Calculated properties

When LaPS4 [I41/acd] (at 600 K) is calculated with r2SCAN+rVV10, the 50% thermal conductivity accumulation frequency at 100 nm grain size is 34 cm⁻¹ and the 90% thermal conductivity accumulation frequency at 100 nm grain size is 74 cm⁻¹.

We ran r2SCAN+U on NiTi2O2(PO4)2 [P21/c] (at a temperature of 300 K) and found that its 50% thermal conductivity accumulation frequency at 100 nm grain size is 90 cm⁻¹ and its 90% thermal conductivity accumulation frequency at 100 nm grain size is 269 cm⁻¹.

When MgCdS2 [R-3m] (at a temperature of 300 K) is calculated with DFT (r2SCAN), the 50% thermal conductivity accumulation frequency at 100 nm grain size is 106 cm⁻¹ and the 90% thermal conductivity accumulation frequency at 100 nm grain size is 228 cm⁻¹.

We ran DFT (r2SCAN) on palladium(II) metaarsenate [P-31m] (at a temperature of 300 K) and found that its 50% thermal conductivity accumulation frequency at 100 nm grain size is 110 cm⁻¹ and its 90% thermal conductivity accumulation frequency at 100 nm grain size is 346 cm⁻¹.

We ran DFT (r2SCAN) on TbBS3 [Pna21] (at 300 K) and found that its 50% thermal conductivity accumulation frequency at 100 nm grain size is 46 cm⁻¹ and its 90% thermal conductivity accumulation frequency at 100 nm grain size is 100 cm⁻¹.

We ran DFT (r2SCAN) on Ga2Al2GeO8 [C2/m] (at 600 K) and found that its 50% thermal conductivity accumulation frequency at 100 nm grain size is 129 cm⁻¹ and its 90% thermal conductivity accumulation frequency at 100 nm grain size is 314 cm⁻¹.

We ran DFT (r2SCAN) on aluminium antimonate [I41md] (at a temperature of 300 K) and found that its 50% thermal conductivity accumulation frequency at 100 nm grain size is 139 cm⁻¹ and its 90% thermal conductivity accumulation frequency at 100 nm grain size is 318 cm⁻¹.

When CoSb2O4 [P42/m] (at 600 K) is calculated with r2SCAN+U, the 50% thermal conductivity accumulation frequency at 100 nm grain size is 52 cm⁻¹ and the 90% thermal conductivity accumulation frequency at 100 nm grain size is 325 cm⁻¹.

We ran r2SCAN+rVV10 on Mg2TeSe [R3m] (at 300 K) and found that its 50% thermal conductivity accumulation frequency at 100 nm grain size is 58 cm⁻¹ and its 90% thermal conductivity accumulation frequency at 100 nm grain size is 100 cm⁻¹.

We ran r2SCAN+rVV10 on Sr3MnAs3 [Pnma] (at 600 K) and found that its 50% thermal conductivity accumulation frequency at 100 nm grain size is 46 cm⁻¹ and its 90% thermal conductivity accumulation frequency at 100 nm grain size is 100 cm⁻¹.

When gallium antimonate [Cmmm] (at a temperature of 600 K) is calculated with DFT (r2SCAN), the 50% thermal conductivity accumulation frequency at 100 nm grain size is 139 cm⁻¹ and the 90% thermal conductivity accumulation frequency at 100 nm grain size is 325 cm⁻¹.

When SrLaCuS3 [Pnma] (at a temperature of 300 K) is calculated with DFT (r2SCAN), the 50% thermal conductivity accumulation frequency at 100 nm grain size is 54 cm⁻¹ and the 90% thermal conductivity accumulation frequency at 100 nm grain size is 114 cm⁻¹.

We ran DFT (r2SCAN) on SrGe2O5 [P-1] (at 600 K) and found that its 50% thermal conductivity accumulation frequency at 100 nm grain size is 83 cm⁻¹ and its 90% thermal conductivity accumulation frequency at 100 nm grain size is 365 cm⁻¹.

We ran r2SCAN+rVV10 on P2S7 [P-1] (at a temperature of 300 K) and found that its 50% thermal conductivity accumulation frequency at 100 nm grain size is 44 cm⁻¹ and its 90% thermal conductivity accumulation frequency at 100 nm grain size is 182 cm⁻¹.

We ran r2SCAN+U on Sr3Mn2FeO9 [P-3m1] (at a temperature of 600 K) and found that its 50% thermal conductivity accumulation frequency at 100 nm grain size is 100 cm⁻¹ and its 90% thermal conductivity accumulation frequency at 100 nm grain size is 347 cm⁻¹.

When chromium germanium tritelluride [R-3] (at a temperature of 600 K) is calculated with r2SCAN+rVV10, the 50% thermal conductivity accumulation frequency at 100 nm grain size is 42 cm⁻¹ and the 90% thermal conductivity accumulation frequency at 100 nm grain size is 75 cm⁻¹.

When BaGa2Ge2O8 [P21/c] (at a temperature of 300 K) is calculated with DFT (r2SCAN), the 50% thermal conductivity accumulation frequency at 100 nm grain size is 44 cm⁻¹ and the 90% thermal conductivity accumulation frequency at 100 nm grain size is 159 cm⁻¹.

We ran DFT (r2SCAN) on ZnCO3 [Pnma] (at 300 K) and found that its 50% thermal conductivity accumulation frequency at 100 nm grain size is 81 cm⁻¹ and its 90% thermal conductivity accumulation frequency at 100 nm grain size is 224 cm⁻¹.

We ran r2SCAN+U on SrCrVO5 [C2/c] (at 300 K) and found that its 50% thermal conductivity accumulation frequency at 100 nm grain size is 88 cm⁻¹ and its 90% thermal conductivity accumulation frequency at 100 nm grain size is 325 cm⁻¹.

We ran r2SCAN+rVV10 on Ba4SeS3 [Cmmm] (at a temperature of 300 K) and found that its 50% thermal conductivity accumulation frequency at 100 nm grain size is 56 cm⁻¹ and its 90% thermal conductivity accumulation frequency at 100 nm grain size is 105 cm⁻¹.

We ran DFT (r2SCAN) on La2Hf2O5Se2 [I4/mmm] (at a temperature of 300 K) and found that its 50% thermal conductivity accumulation frequency at 100 nm grain size is 83 cm⁻¹ and its 90% thermal conductivity accumulation frequency at 100 nm grain size is 301 cm⁻¹.

We ran DFT (r2SCAN) on antifluorite dilithium selenide (at a temperature of 300 K) and found that its 50% thermal conductivity accumulation frequency at 100 nm grain size is 93 cm⁻¹ and its 90% thermal conductivity accumulation frequency at 100 nm grain size is 295 cm⁻¹.

When BaIBr [Pnma] (at 300 K) is calculated with r2SCAN+rVV10, the 50% thermal conductivity accumulation frequency at 100 nm grain size is 41 cm⁻¹ and the 90% thermal conductivity accumulation frequency at 100 nm grain size is 85 cm⁻¹.

We ran DFT (r2SCAN) on Hf2Ru3Sb2 [R3m] (at a temperature of 600 K) and found that its 50% thermal conductivity accumulation frequency at 100 nm grain size is 84 cm⁻¹ and its 90% thermal conductivity accumulation frequency at 100 nm grain size is 170 cm⁻¹.